With PBEsol+DMFT, we obtain for a Be_Ni center (site 1 of 2) in SrNi4O8 [R-3m] (1 of 8 replaced) a highest long-lived on-site d-electron moment in the paramagnetic (PM) phase of 1.636 μB and a largest unscreened (instantaneous) d-shell local moment of 1.741 μB.
Calculations on a neutral Zr vacancy in ZrTi2Al5 [C2/m] (32-atom cell) with PBEsol+DMFT yield a highest long-lived on-site d-electron moment in the paramagnetic (PM) phase of 0.295 μB and a largest unscreened (instantaneous) d-shell local moment of 1.664 μB.
Calculations on a neutral Ru-on-Al antisite (8-fold site) in Ru3PtAl4 [R-3m] (32-atom cell) with PBEsol+DMFT yield a highest long-lived on-site d-electron moment in the paramagnetic (PM) phase of 1.183 μB and a largest unscreened (instantaneous) d-shell local moment of 1.877 μB.
Calculations on TaFeGe(11-20) surface [P63mc] (4.1-Å-thick slab) with PBEsol+DMFT yield a highest long-lived on-site d-electron moment in the paramagnetic (PM) phase of 2.160 μB and a largest unscreened (instantaneous) d-shell local moment of 2.516 μB.
With PBEsol+DMFT, we obtain for the (110) surface of Fe3CoPt4 [P4/mmm] (3.8 Å film) a highest long-lived on-site d-electron moment in the paramagnetic (PM) phase of 3.000 μB and a largest unscreened (instantaneous) d-shell local moment of 3.110 μB.
With PBEsol+DMFT, we obtain for a neutral Vac_Nb center in TaNbFe2B2 [Amm2] (supercell of 30 atoms) a highest long-lived on-site d-electron moment in the paramagnetic (PM) phase of 2.117 μB and a largest unscreened (instantaneous) d-shell local moment of 2.528 μB.
With PBEsol+DMFT, we obtain for ScVAu4(110) surface [P4/mmm] (9.7-Å-thick slab) a highest long-lived on-site d-electron moment in the paramagnetic (PM) phase of 3.086 μB and a largest unscreened (instantaneous) d-shell local moment of 3.316 μB.
With PBEsol+DMFT, we obtain for Ba2Ag2NiO2Se2 [I4/mmm] a highest long-lived on-site d-electron moment in the paramagnetic (PM) phase of 1.653 μB and a largest unscreened (instantaneous) d-shell local moment of 1.737 μB.
Calculations on VIrGa(10-10) surface [P-62m] (12.4-Å-thick slab) with PBEsol+DMFT (remark: doubtful: the result may owe much to the strain of another method's geometry) yield a highest long-lived on-site d-electron moment in the paramagnetic (PM) phase of 0.846 μB, a largest unscreened (instantaneous) d-shell local moment of 2.098 μB and a quasiparticle mass enhancement factor m*/m_b of 1.443.
Calculations on a (10-10)-oriented film of Sc3Ga (around 11 angstroms thick, outermost scandium swapped out for titanium) with PBEsol+DMFT yield a highest long-lived on-site d-electron moment in the paramagnetic (PM) phase of 0.788 μB, a largest unscreened (instantaneous) d-shell local moment of 1.837 μB and a quasiparticle mass enhancement factor m*/m_b of 1.381.
With PBEsol+DMFT, we obtain for Hf2MnFeIr2Al2 [P-4m2] a highest long-lived on-site d-electron moment in the paramagnetic (PM) phase of 2.190 μB and a largest unscreened (instantaneous) d-shell local moment of 2.720 μB.
Calculations on an Ag_V center (site 3 of 3) in V5S8 [C2/m] (1 of 10 replaced) with PBEsol+DMFT yield a highest long-lived on-site d-electron moment in the paramagnetic (PM) phase of 1.638 μB and a largest unscreened (instantaneous) d-shell local moment of 2.283 μB.
Calculations on L10 MnAl with PBEsol+DMFT yield a highest long-lived on-site d-electron moment in the paramagnetic (PM) phase of 2.505 μB and a largest unscreened (instantaneous) d-shell local moment of 2.925 μB.
With PBEsol+DMFT, we obtain for a neutral Vac_K center (6-fold site) in K3Mn2O8 [R-3m] (supercell of 26 atoms) a highest long-lived on-site d-electron moment in the paramagnetic (PM) phase of 0.530 μB and a largest unscreened (instantaneous) d-shell local moment of 1.802 μB.
With PBEsol+DMFT, we obtain for a (101)-oriented film of Fe8N (around 8 angstroms thick, outermost iron swapped out for cobalt) a highest long-lived on-site d-electron moment in the paramagnetic (PM) phase of 2.645 μB and a largest unscreened (instantaneous) d-shell local moment of 2.831 μB.
Calculations on BaV3O8 [P21/m] with PBEsol+DMFT yield a highest long-lived on-site d-electron moment in the paramagnetic (PM) phase of 0.918 μB and a largest unscreened (instantaneous) d-shell local moment of 1.594 μB.